Task: estimate the DFT (r2SCAN) result for CaMgS<sub>2</sub> in P4/mmm (remark: doubtful: it includes the strain energy of another functional's geometry).
Answer: mixing energy relative to CaS and MgS in the Fm-3m structure 81.53 meV per atom